According to transition-state theory on rev-vdW-DF2//r2SCAN+rVV10, the reaction [C4H9O3P]H* + Ru(EtCp)2 → [C4H9O3P]Ru(EtCp)* + EtCpH (Ru(EtCp)2 = bis(ethylcyclopentadienyl)ruthenium) at a full inhibitor layer of butylphosphonic acid (bound by BuPO3H2 + OH* → PC4H10O3* + H2O; 5.4 per nm²) on amorphous Al2O3 with 7.2 OH/nm² (at a gas pressure of 10 Pa, in a 1.11 nm² simulation cell) (remark: not checked against measurements; an unconfirmed saddle; one patch of a glass that a learned potential made; the reference layer relaxed to a lower form; the separated products may be too high; the slab has a lower form; with estimated vibrations) has a log10 of net reaction events per site per second at 150 °C, disregarding competing reactions of -37.1, a log10 of net reaction events per site per second at 250 °C, disregarding competing reactions of -30.5 and a log10 of net reaction events per site per second at 350 °C, disregarding competing reactions of -26.0.

At the transition-state theory on rev-vdW-DF2//r2SCAN+rVV10 level, the reaction MoO2Cl2 → MoO2Cl2* (between the inhibitors) at a full inhibitor layer of butylamine (bound by BuNH2 → C4H10N* + ½ H2; 5.9 per nm²), less one molecule per cell, on bare (110) face of molybdenum (at a gas pressure of 10 Pa, in a 1.54 nm² simulation cell) (remark: not checked against measurements; from a constrained structure, not a true saddle; the adsorbed precursor is ionized, so this holds only at about one per cell; the inhibitors move aside, over an unknown barrier; the top may be a constrained point on the way into the layer; with estimated vibrations) shows a log10 of net reaction events per site per second at 250 °C, disregarding competing reactions of -7.1, a log10 of net reaction events per site per second at 400 °C, disregarding competing reactions of -5.6 and a log10 of net reaction events per site per second at 550 °C, disregarding competing reactions of -4.6.

At the transition-state theory on r2SCAN+rVV10 level, the reaction O-H* + HfCp(OMe)3 → O-Hf(C5H5)(OMe)2* + MeOH (HfCp(OMe)3 = (cyclopentadienyl)trimethoxohafnium) at a full inhibitor layer of bis(dimethylamino)dimethylsilane (bound by SiMe2(NMe2)2 + H* → SiC4H12N* + C2H7N; 2.1 per nm²), less one molecule per cell, on amorphous SiO2 with 4.1 OH per nm² (1.45 nm² cell, gas at 10 Pa) (remark: not checked against measurements; one patch of a glass that a learned potential made; the reference layer relaxed to a lower form; the slab has a lower form; with estimated vibrations) shows a log10 of net reaction events per site per second at 150 °C, disregarding competing reactions of 1.9, a log10 of net reaction events per site per second at 250 °C, disregarding competing reactions of 0.5 and a log10 of net reaction events per site per second at 350 °C, disregarding competing reactions of -0.4.

At the transition-state theory on rev-vdW-DF2//r2SCAN+rVV10 level, the reaction [CHO2]* + Ru(EtCp)2 → EtCp* + [CHO2]Ru(EtCp) (Ru(EtCp)2 = bis(ethylcyclopentadienyl)ruthenium) at a full inhibitor layer of HCOOH (bound by HCOOH + NH2* → CHO2* + NH3; 4.3 per nm²), less one molecule per cell, on amorphous Si3N4 with surface densities of 4.3 NH2 and 4.3 NH per nm² (at a gas pressure of 10 Pa, in a 1.16 nm² simulation cell) (remark: not checked against measurements; a higher saddle may lie on the way; crowded by its periodic images; from a constrained structure, not a true saddle; its edge-sharing tetrahedra may be unusually reactive; one patch of a glass that a learned potential made; the slab has a lower form; with estimated vibrations) shows a log10 of net reaction events per site per second at 150 °C, disregarding competing reactions of -39.9, a log10 of net reaction events per site per second at 250 °C, disregarding competing reactions of -32.6 and a log10 of net reaction events per site per second at 350 °C, disregarding competing reactions of -27.6.